First-principles data

compound; symmetry; case; theory; remark; result
aluminum nitride; -; ruthenium on the aluminum site (RuAl), spin-polarized, total moment 1 μB at charge state 0 and 2 μB at charge state -1; DFT-r2SCAN; "the spin is unsure; from an extrapolated curve; such barriers missed their lab check, and real ones can be far lower"; Eb,p (classical, CC diagram, q = -1 before capture) 2.13 eV
monoclinic hafnia; P2₁/c, No. 14; boron interstitial defect (Bᵢ), total magnetic moment 1 μB for q = -2 and 0 μB for q = -3, metastable configuration at q = -3; DFT-HSE06; "one charge is never the lowest (negative U); such barriers missed their lab check, and real ones can be far lower"; "classical electron capture barrier at charge -2 from the configuration coordinate diagram 0.00 eV; Marcus activation energy for electron capture by the defect in charge state -2 0.00 eV"
germanium; -; manganese interstitial defect (Mnᵢ), spin-polarized, total moment 5 μB at charge state +2 and 4 μB at charge state +1; DFT-HSE06; "from an extrapolated curve; such barriers missed their lab check, and real ones can be far lower"; classical electron capture barrier at charge +2 from the configuration coordinate diagram 0.21 eV
4H-silicon carbide; -; tantalum interstitial defect (Taᵢ), spin-polarized, total moment 1 μB at charge state 0 and 0 μB at charge state -1; DFT-r2SCAN; such barriers missed their lab check, and real ones can be far lower; "classical electron capture barrier at charge 0 from the configuration coordinate diagram 0.00 eV; Marcus activation energy for electron capture by the defect in charge state 0 0.01 eV"
beta-gallium(III) oxide; C2/m, No. 12; copper on the gallium site (CuGa), Ga site surrounded by 6 O atoms averaging 2.00 Å away, m_tot(q = 0) = 2 μB, m_tot(q = -1) = 1 μB; DFT-HSE06; "the host also self-traps holes; such barriers missed their lab check, and real ones can be far lower"; "Eb,p (classical, CC diagram, q = -1 before capture) 0.39 eV; Marcus hole-capture barrier, q = -1 0.31 eV"
α-aluminum oxide; R3̄c, No. 167; phosphorus on the aluminum site (PAl), spin-polarized, total moment 0 μB at charge state -2 and 1 μB at charge state -3; DD-r2SCAN; "a lower electronic state was found; one charge is never the lowest (negative U); the carrier changes its orbital on the way; from an extrapolated curve; such barriers missed their lab check, and real ones can be far lower"; classical electron capture barrier at charge -2 from the configuration coordinate diagram 0.04 eV
HfZrO4; Pc; Cu on Hf's site, net spin 4 μB at charge +1 and 3 μB at charge 0; DFT-HSE06; "one charge is never the lowest (negative U); the same atoms are lower as another defect; the spin is unsure; the host also self-traps holes; from an extrapolated curve; such barriers missed their lab check, and real ones can be far lower"; "Eb,p (classical, CC diagram, q = 0 before capture) 0.05 eV; Marcus hole-capture barrier, q = 0 0.05 eV"
silicon; -; tin-vacancy complex (SnSi–VSi), spin-polarized, total moment 1 μB at charge state -1 and 0 μB at charge state -2; DFT-r2SCAN; "it has rearranged away from the named sites; one charge would lose its carrier to a band; such barriers missed their lab check, and real ones can be far lower"; "classical electron capture barrier at charge -1 from the configuration coordinate diagram 0.01 eV; Marcus activation energy for electron capture by the defect in charge state -1 0.01 eV"